Computed values

At the PBEsol level, LaRu₂Ge₂ (I4/mmm) (elements: metals) shows a formation energy of the most stable exchange antisite pair of 3.16 eV. According to r2SCAN, Tb₄WGa₁₂ (Im-3m) (elements: metals) has a formation energy of the most stable exchange antisite pair of 1.63 eV. At the r2SCAN+rVV10 level, BaRh5Sb3 (Cmcm) (elements: metals) shows a formation energy of the most stable exchange antisite pair of 2.61 eV. According to r2SCAN, ZrPdSn (F-43m) (elements: metals) (remark: another defect is cheaper) has a formation energy of the most stable exchange antisite pair of 4.70 eV. According to r2SCAN, BaAu₂SnSe₄ (I222) (elements: metals) has a formation energy of the most stable exchange antisite pair of 1.33 eV. According to r2SCAN, lanthanum trialuminide (Cmcm) (elements: metals) has a formation energy of the most stable exchange antisite pair of 2.22 eV. According to r2SCAN, inverse spinel magnesium gallium oxide (Imma) (elements: metals) has a formation energy of the most stable exchange antisite pair of 0.07 eV. At the r2SCAN level, LaAl₃C₃ (P6₃mc) (elements: metals) shows a formation energy of the most stable exchange antisite pair of 2.94 eV. At the r2SCAN level, LuNi4 (P3112) shows a formation energy of the most stable exchange antisite pair of 2.09 eV. At the r2SCAN level, Fe₃Pt₅Si (P4/mmm) (elements: metals) shows a formation energy of the most stable exchange antisite pair of 0.85 eV. According to r2SCAN+rVV10, Ir₂Si₃S₃ (R-3) (elements: metals) has a formation energy of the most stable exchange antisite pair of 4.23 eV. At the r2SCAN level, RaCu₂ThS₄ (P2₁) shows a formation energy of the most stable exchange antisite pair of 0.26 eV. According to r2SCAN, RbCuZrS₃ (P2₁/m) has a formation energy of the most stable exchange antisite pair of 2.01 eV. At the r2SCAN level, sulvanite Cu₃VS₄ (P-43m) (elements: metals) shows a formation energy of the most stable exchange antisite pair of 2.85 eV. According to r2SCAN, MnNi₂Ag₃ (Fd-3m) (elements: metals) has a formation energy of the most stable exchange antisite pair of 0.42 eV. According to r2SCAN+rVV10, Cs₂Sc₂Te₃S (P3m1) (elements: metals) has a formation energy of the most stable exchange antisite pair of 3.50 eV. According to r2SCAN, Ba₃InN₃ (P6₃/m) (elements: metals) has a formation energy of the most stable exchange antisite pair of 2.77 eV. At the r2SCAN level, Co₃ZnSn₂ (P6/mmm) (elements: metals) shows a formation energy of the most stable exchange antisite pair of -0.38 eV. According to r2SCAN+rVV10, CsAgZrTe₂S (Pnma) (remark: another defect is cheaper) has a formation energy of the most stable exchange antisite pair of 1.82 eV. At the r2SCAN level, ThAl₄C₄ (P4/n) (elements: metals) shows a formation energy of the most stable exchange antisite pair of 5.23 eV. At the r2SCAN+rVV10 level, KTaSe₂ (P6₃/mmc) (elements: metals) shows a formation energy of the most stable exchange antisite pair of 6.81 eV. According to r2SCAN+U, beta-manganese(II) pyrovanadate has a formation energy of the most stable exchange antisite pair of 1.75 eV. According to r2SCAN, BaThAlP₃ (Pnma) (elements: metals) has a formation energy of the most stable exchange antisite pair of 1.54 eV. At the r2SCAN level, Fe₂Al (P-3m1) (elements: metals) shows a formation energy of the most stable exchange antisite pair of 0.67 eV. At the r2SCAN level, beta1-Cu₃Al (Fm-3m) shows a formation energy of the most stable exchange antisite pair of 0.34 eV. At the r2SCAN level, Sr₂PdO₃ (Immm) (elements: metals) shows a formation energy of the most stable exchange antisite pair of 4.55 eV. According to r2SCAN, CuCdAlS₃ (Cm) has a formation energy of the most stable exchange antisite pair of 0.28 eV. According to r2SCAN, Mn2Pt2SbSe (P-4m2) (elements: metals) has a formation energy of the most stable exchange antisite pair of 1.34 eV. According to r2SCAN, MnFe3GeTe2 (P63/mmc) (elements: metals) has a formation energy of the most stable exchange antisite pair of 0.51 eV. According to r2SCAN, Th₃Ni₃Sb₄ (I-43d) (elements: metals) has a formation energy of the most stable exchange antisite pair of 6.20 eV. According to r2SCAN, Co₂HfSi (Cmcm) has a formation energy of the most stable exchange antisite pair of 3.14 eV. At the r2SCAN level, FeAlB (Cmcm) (elements: metals) shows a formation energy of the most stable exchange antisite pair of 0.97 eV.